| compound | space group | system | theory | vacuum work function [eV] | expt. |
|---|---|---|---|---|---|
| Ga1 Ni5 Ti6 | P-1 | (20-1)-oriented surface | DFT-r2SCAN | 4.02 | - |
| Cu2 Ge1 Se2 Te1 | Imm2 | (010)-oriented surface | DFT-r2SCAN | 4.50 | - |
| Ti2VGa | Cmcm | (110) surface | DFT-r2SCAN | 4.10 | - |
| Nb5 O15 Sr4 | C2/m | (20-1)-oriented surface | DFT-r2SCAN | 3.16 | - |
| FeCo2B | Pnma | (110) surface | DFT-r2SCAN | 4.87 | - |
| La2Be2GeSi | P-6m2 | (11-24) surface | DFT-r2SCAN | 3.24 | - |
| Co6 Sc1 Ti1 | Fm-3m | (110)-oriented surface | DFT-r2SCAN | 4.21 | - |
| C4 Mn2 V3 | P-3m1 | (01-12)-oriented surface | DFT-r2SCAN | 4.06 | - |
| Rh1 W1 | Pmma | (001)-oriented surface | DFT-r2SCAN | 4.89 | - |
| Cr1 Te2 Y6 | P-62m | (10-10)-oriented surface | DFT-r2SCAN | 3.05 | - |
| CrSe | P4/nmm | (001) surface | r²SCAN+rVV10 | 4.78 | - |
| Y3Rh2Sb3 | P21/m | (11-3) surface | DFT-r2SCAN | 3.81 | - |
| Mo2C | P-31m | (11-21) surface | DFT-r2SCAN | 4.67 | Mo2C (phase not stated): work function = 4.74 eV |
| C1 Co1 Lu1 | P4/mmm | (110)-oriented surface | DFT-r2SCAN | 3.86 | - |
| C1 Cr2 V1 | Cmcm | (131)-oriented surface, nonmagnetic calculation | DFT-r2SCAN | 4.32 | - |
| Cu3BeTe4 | I-42m | (001) surface | r²SCAN+rVV10 | 5.38 | - |
| Co1 Sb1 V1 | F-43m | (100)-oriented surface | r²SCAN+rVV10 | 4.02 | - |
| B20 MnSi | - | (100)-oriented surface | DFT-PBEsol | 4.36 | - |
| As1 Ni1 Ta1 | Pnma | (210)-oriented surface, nonmagnetic calculation | DFT-r2SCAN | 4.38 | - |
| O5 Ru2 | C2/c | (11-1)-oriented surface | DFT-r2SCAN | 6.64 | - |
| Ge1 N3 Ti4 | P6₃/mmc | (10-10)-oriented surface | DFT-r2SCAN | 3.12 | - |
| Cs2PtHg | P-3m1 | (11-20) surface | DFT-r2SCAN | 1.89 | - |
| Cu1 Rh1 Zn2 | Fm-3m | (331)-oriented surface | DFT-r2SCAN | 4.59 | - |
| B6 La1 Mn2 | Immm | (301)-oriented surface | DFT-r2SCAN | 3.63 | - |